Ca1 Ge1 Li2 O4 (I-42m) was studied in DFT-r2SCAN, where its density equals 3.65 g cm⁻³.

Cs1 Li1 S2 Zn1 (P4$_2$22) was studied in r2SCAN+rVV10, where its density equals 3.86 g cm⁻³, its energy relative to competing phases equals -50 meV per atom and its cohesive energy per atom equals 3.41 eV per atom.

Within DFT-r2SCAN, Sc2Ni2Pb (P4/mbm) is found to have a density of 7.93 g cm⁻³, a cohesive energy per atom of 4.51 eV per atom and a DOS at the Fermi level of 0.74 per eV per atom.

Zr2Ni2Sn (P4/mbm) was studied in DFT-r2SCAN, where its density equals 8.14 g cm⁻³, its energy relative to competing phases equals 46 meV per atom, its cohesive energy per atom equals 5.38 eV per atom and its DOS at the Fermi level equals 0.46 per eV per atom.

Al1 Cu2 Ga1 Se4 (I-42m) was studied in DFT-r2SCAN, where its density equals 5.17 g cm⁻³, its energy relative to competing phases equals 13 meV per atom and its cohesive energy per atom equals 3.69 eV per atom.

B1 Be1 F5 (P6$_3$mc) was studied in DFT-r2SCAN, where its density equals 1.56 g cm⁻³ and its cohesive energy per atom equals 5.24 eV per atom.

F4 V1 (Cmme) was studied in r2SCAN+U+rVV10, where its density equals 2.48 g cm⁻³ and its energy relative to competing phases equals 47 meV per atom. When F4 V1 (hexagonal) is measured, the density is 3150 kg/m³.

Within DFT-r2SCAN, LiMgB (P63/mmc) is found to have a density of 1.56 g cm⁻³, an energy relative to competing phases of 36 meV per atom, a cohesive energy per atom of 3.28 eV per atom and a DOS at the Fermi level of 0.20 per eV per atom.

F2 I1 K2 Na1 (Pnma) was studied in DFT-r2SCAN, where its density equals 3.11 g cm⁻³, its energy relative to competing phases equals 152 meV per atom and its cohesive energy per atom equals 3.34 eV per atom.

Within DFT-r2SCAN, Co1 Ni2 Pt1 (I4/mmm) is found to have a density of 12.91 g cm⁻³, an energy relative to competing phases of 30 meV per atom, a cohesive energy per atom of 5.00 eV per atom and a DOS at the Fermi level of 1.05 per eV per atom.

Within DFT-r2SCAN, GdRh2Al3 (P6/mmm) is found to have a density of 7.16 g cm⁻³, an energy relative to competing phases of 47 meV per atom, a cohesive energy per atom of 5.19 eV per atom and a DOS at the Fermi level of 0.40 per eV per atom.

TlAlAs2O6 (P-3) was studied in r2SCAN+rVV10, where its density equals 5.62 g cm⁻³, its energy relative to competing phases equals 15 meV per atom and its cohesive energy per atom equals 4.74 eV per atom.

Within DFT-r2SCAN, RuP3 (P-1) is found to have a density of 5.26 g cm⁻³, an energy relative to competing phases of 179 meV per atom, a cohesive energy per atom of 4.54 eV per atom and a DOS at the Fermi level of 0.18 per eV per atom.

Within r2SCAN+U, MnFeOF4 (C2/c) is found to have a density of 4.10 g cm⁻³ and an energy relative to competing phases of 49 meV per atom.

Within r2SCAN+U, Fe1 Li1 Mn1 O4 (Pmn2$_1$) is found to have a density of 4.46 g cm⁻³ and an energy relative to competing phases of 59 meV per atom.

Within r2SCAN+rVV10, antiperovskite Ni$_3$CdN is found to have a density of 9.13 g cm⁻³, an energy relative to competing phases of -115 meV per atom, a cohesive energy per atom of 4.30 eV per atom and a DOS at the Fermi level of 0.49 per eV per atom.

Ga7 Ir10 Sc3 (C2/m) was studied in DFT-r2SCAN, where its density equals 14.52 g cm⁻³, its cohesive energy per atom equals 5.85 eV per atom and its DOS at the Fermi level equals 0.22 per eV per atom.

Ba1 La1 O6 Rb1 W1 (F-43m) was studied in DFT-r2SCAN, where its density equals 6.65 g cm⁻³, its energy relative to competing phases equals 33 meV per atom and its cohesive energy per atom equals 6.07 eV per atom.

Within r2SCAN+rVV10, AsOBr3 (Pnma) is found to have a density of 3.89 g cm⁻³, an energy relative to competing phases of 93 meV per atom and a cohesive energy per atom of 2.56 eV per atom.

Cr1 Gd1 O3 (Imma) was studied in r2SCAN+U, where its density equals 7.65 g cm⁻³. Measurements on Cr1 Gd1 O3 (perovskite, Pnma) find a density of 7.662 g/cm³ (from unit-cell volume).

Within r2SCAN+rVV10, Br1 N1 Nb1 (Pmmn) is found to have a density of 5.36 g cm⁻³, an energy relative to competing phases of 27 meV per atom, a cohesive energy per atom of 5.52 eV per atom and a DOS at the Fermi level of 0.23 per eV per atom.

Ag2 Hf1 Se4 Tl2 (C222) was studied in r2SCAN+rVV10, where its density equals 7.41 g cm⁻³, its energy relative to competing phases equals 48 meV per atom and its cohesive energy per atom equals 3.85 eV per atom.

Ac1 O4 V1 (I4$_1$/a) was studied in DFT-r2SCAN, where its density equals 6.55 g cm⁻³ and its cohesive energy per atom equals 6.53 eV per atom.

C6 Cl8 Mg3 Na2 (P-3m1) was studied in r2SCAN+rVV10, where its density equals 2.22 g cm⁻³, its energy relative to competing phases equals 26 meV per atom and its cohesive energy per atom equals 4.87 eV per atom.